DFT results

Formula, Space group, Functional, Result
C12H13IN2O4, P21, r²SCAN+rVV10, average QTAIM atomic volume of C 10.0 Å³; average QTAIM atomic volume of H 4.4 Å³; average QTAIM atomic volume of O 17.6 Å³; average QTAIM atomic volume of N 14.7 Å³; average QTAIM atomic volume of I 44.4 Å³
tetragonal Nb-Fe-Ir compound Nb₁₄FeIr, "P4/mmm, No. 123", r²SCAN, average QTAIM atomic volume of Nb 16.9 Å³; average QTAIM atomic volume of Fe 16.1 Å³; average QTAIM atomic volume of Ir 23.0 Å³
monoclinic sodium tin oxide Na₂SnO₃, "C2/c, No. 15", r²SCAN, average QTAIM atomic volume of Na 7.9 Å³; average QTAIM atomic volume of Sn 10.3 Å³; average QTAIM atomic volume of O 15.3 Å³
monoclinic Cs₄GeTe₆, "P2₁/c, No. 14", r²SCAN+rVV10, average QTAIM atomic volume of Cs 40.6 Å³; average QTAIM atomic volume of Ge 19.8 Å³; average QTAIM atomic volume of Te 49.1 Å³
tetragonal Cu-In compound CuIn₈, "I4/mmm, No. 139", r²SCAN, average QTAIM atomic volume of Cu 18.5 Å³; average QTAIM atomic volume of In 24.8 Å³
hexagonal Nb-Mn-Sn compound NbMnSn₄, "P6₂22, No. 180", r²SCAN, average QTAIM atomic volume of Nb 16.7 Å³; average QTAIM atomic volume of Mn 14.4 Å³; average QTAIM atomic volume of Sn 25.2 Å³
monoclinic barium bismuth arsenide BaBiAs, "C2/m, No. 12", r²SCAN+rVV10, average QTAIM atomic volume of Ba 29.8 Å³; average QTAIM atomic volume of Bi 40.5 Å³; average QTAIM atomic volume of As 35.6 Å³
hexagonal GdHPo, "P6̄m2, No. 187", r²SCAN, average QTAIM atomic volume of Gd 17.7 Å³; average QTAIM atomic volume of H 9.0 Å³; average QTAIM atomic volume of Po 37.4 Å³
LiCeP4O12, C2/c, r²SCAN+U, average QTAIM atomic volume of Li 3.1 Å³; average QTAIM atomic volume of Ce 17.5 Å³; average QTAIM atomic volume of P 2.8 Å³; average QTAIM atomic volume of O 16.4 Å³
cubic LiEu₂(CN₂)I₃, "Fd3̄m, No. 227", r²SCAN, average QTAIM atomic volume of Li 4.0 Å³; average QTAIM atomic volume of Eu 20.8 Å³; average QTAIM atomic volume of C 6.4 Å³; average QTAIM atomic volume of N 16.6 Å³; average QTAIM atomic volume of I 44.6 Å³
orthorhombic lithium ruthenium oxide LiRuO₄, "Cmcm, No. 63", r²SCAN, average QTAIM atomic volume of Li 3.1 Å³; average QTAIM atomic volume of Ru 11.5 Å³; average QTAIM atomic volume of O 15.4 Å³
Sr2GaAsN, P21/m, r²SCAN, average QTAIM atomic volume of Sr 19.7 Å³; average QTAIM atomic volume of Ga 19.3 Å³; average QTAIM atomic volume of As 37.7 Å³; average QTAIM atomic volume of N 19.6 Å³
SrMg5Ni2, Immm, r²SCAN, average QTAIM atomic volume of Sr 21.9 Å³; average QTAIM atomic volume of Mg 11.4 Å³; average QTAIM atomic volume of Ni 47.3 Å³
Sc3Pd2PtGa3, P-62m, r²SCAN, average QTAIM atomic volume of Sc 10.9 Å³; average QTAIM atomic volume of Pd 23.8 Å³; average QTAIM atomic volume of Pt 23.4 Å³; average QTAIM atomic volume of Ga 17.1 Å³
orthorhombic Nb-Al compound NbAl₂, "Cmcm, No. 63", r²SCAN, average QTAIM atomic volume of Nb 19.7 Å³; average QTAIM atomic volume of Al 14.6 Å³
hexagonal manganese nickel phosphide MnNiP, "P6̄2m, No. 189", r²SCAN, average QTAIM atomic volume of Mn 9.9 Å³; average QTAIM atomic volume of Ni 10.6 Å³; average QTAIM atomic volume of P 14.9 Å³